Simulation summary

We ran DFT-r2SCAN on Mg$_3$Co$_4$Ge$_3$ [I4/mmm, #139] (remark: the magnetic order is undecided) and found that its highest magnetic moment on any atom is 0.38 μ_B, its magnetisation μ$_{0M}$ is 0.00 T, its unsigned degree of spin polarisation at E$_F$ is 0.00 % and its energy change from FM to the most stable non-FM ordering is -1 meV per magnetic atom. We ran r2SCAN+U on Sr2YMn2FeO9 [P21/c] (remark: the magnetic order is undecided) and found that its highest magnetic moment on any atom is 3.89 μ_B, its magnetisation μ$_{0M}$ is 0.00 T and its energy change from FM to the most stable non-FM ordering is 0.0 meV per magnetic atom. When VSe$_2$ [Pa$\bar{3}$, #205] is calculated with HSE06+D3, the highest magnetic moment on any atom is 2.44 μ_B, the magnetisation μ$_{0M}$ is 0.60 T and the energy change from FM to the most stable non-FM ordering is 74 meV per magnetic atom. We ran r2SCAN+rVV10 on Co$_3$Ag$_3$Sb$_4$ [C2/m, #12] and found that its highest magnetic moment on any atom is 0.83 μ_B, its magnetisation μ$_{0M}$ is 0.00 T and its unsigned degree of spin polarisation at E$_F$ is 0.00 %.